A (010)-oriented surface of In2CdCu2Se5 in No. 8 (6.2 Å thick layer) was studied in hybrid DFT (HSE06), where its electron affinity equals 4.60 eV. Within DFT (r2SCAN), a Co_{Ge} (q = 0) center in Co3Ru3Ge2Si4 in No. 38 (simulation box of 36 atoms) is found to have a largest shift of a host atom of 0.240 Å. Within hybrid DFT (HSE06), a (110)-oriented surface of SnAg4Sb in No. 123 (10.5 Å thick layer) is found to have a work function of 4.39 eV. Within optB88-vdW, the (0001) surface of MgGa2 in P63/mmc (10.2 Å film) is found to have a work function of 4.37 eV. Within DFT (PBEsol), a (101)-oriented surface of Al5Sc4Ba in No. 123 (13.6 Å thick layer) is found to have a density of states within about 0.2 eV of the Fermi level of 0.702 states/eV per atom. A Co_{Sn} (q = 0) center in Sn2Pt9Co in No. 123 (simulation box of 24 atoms) was studied in DFT (PBEsol) (remark: not the ground state; doubtful), where its net spin moment of the cell equals 10.24 μB. Within r²SCAN+rVV10, ordered BeZn0.5Cd0.5Si2P4 in No. 5 is found to have a density of states within about 0.4 eV of the Fermi level of 0.079 states/eV per atom. Within AM05, Ti substituting for Hf (13-fold site) in Hf4RhZn in P4/mmm (1 in 16) (remark: doubtful: it includes the strain energy of another functional's geometry) is found to have a substitution energy of 0.22 eV. Within DFT (r2SCAN), a B_{i} (q = 0) center in SnAu2Mg in No. 123 (simulation box of 32 atoms) is found to have a largest shift of a host atom of 0.310 Å. A (110)-oriented surface of Zn3Cu2Ni in No. 123 (5.6 Å thick layer) was studied in MS1 (remark: doubtful: it includes the strain energy of another functional's geometry), where its surface energy equals 1.52 J/m². Y4P3Se in No. 139 was studied in OFR2, where its density of states within about 0.4 eV of the Fermi level equals 0.230 states/eV per atom. Within CAM-B3LYP, a neutral K vacancy (10-fold site) in K3OBr in P4/mbm (30-atom cell) is found to have a calculated widest gap near the Fermi level of 2.190 eV, a net spin moment of the cell of 1 μB and a largest spin moment on one atom of 0.511 μB.